Simulation summary

| crystal | symmetry | case | method | remark | result | lab value |
|---|---|---|---|---|---|---|
| CdP2 (cadmium diphosphide) | P-3m1 | - | r2SCAN+rVV10 | - | ρ_calc 4.454 g/cm3; nearest-neighbor distance averaged over all atoms 2.548 Å; a-axis length 3.190 Å; c 7.378 Å; mean bond length between the Cd site and its 12 nearest neighbours 3.382 Å | CdP2 (tetragonal): density 4.19 g/cm³ |
| PbSr3Se4 | P4/mmm | under biaxial strain of -1% in the (001) plane | r2SCAN+rVV10 | - | energy difference ΔE with respect to the unstrained lattice 2.499 meV/atom; half-trace of the in-plane stress tensor (compression negative) -1.366 GPa | - |
| ZrLaBa2O6 | C2/m | at 12 GPa | r2SCAN+SOC | - | volume 15.3 Å3/atom | - |
| Sr2CdS3 | Immm | - | r2SCAN | doubtful | reciprocal of the direction-averaged inverse hole effective mass 0.696 mₑ | - |
| NiAs-type BaO | P63/mmc | - | B3LYP | - | calculated bandgap 4.20 eV | BaO (cubic, Fm-3m): band gap 3.8 eV (300 K) |
| ordered PdIn0.5Al0.5 | P4/mmm | - | HSE06 | doubtful | avg. Fermi velocity v_F 10.61 10⁵ m/s | - |
| BiNbO4 (bismuth orthoniobate) | P2/c | - | HSE06 | - | mean bond length between the Bi site and its 6 nearest neighbours 2.377 Å | - |
| Ba3STe2 | I4/mmm | - | PET-OMat-S (machine-learned potential) | - | volume 41.0 Å3/atom | - |
| Zn3CdMg2S6 | P3m1 | - | r2SCAN+D4 | - | calculated bandgap 2.53 eV | - |
| ordered Hf0.75Zr0.25Se2 | P-3m1 | - | rVV10 | - | calculated lowest direct bandgap 1.023 eV | - |
| Au2Nb3 | I4/mmm | - | HSE06 | - | DOS near E_F (about ±0.2 eV) 0.512 states/eV per atom | - |
| InWTi2 | P4/mmm | - | r2SCAN | - | in-plane ρλ product 15.16 10⁻¹⁶ Ω m²; out-of-plane (c-axis) ρλ product 14.43 10⁻¹⁶ Ω m² | - |